Simulation summary

Crystal; System; Method; Remark; Shortest O–Hf bond [Å]; O-Hf bond length (max) [Å]; Distance from surface O to the bonded Si atom of the adsorbate [Å]
hydroxyl-covered monoclinic HfO2(-111) with OH densities of 2.3 nm⁻² (terminal) and 2.3 nm⁻² (bridging); "surface O atom (bonded to 3 Hf, and to Si of the adsorbate; 1.3 Å below the adsorbate-free surface's top heavy atom) beside the adsorbed product of the step O-H* + Si(OEt)4 → O-Si(OEt)3* + EtOH, adsorbed at an areal density of 0.76/nm²"; r2SCAN+rVV10; the product may have lower forms; 2.21; 2.24; 1.85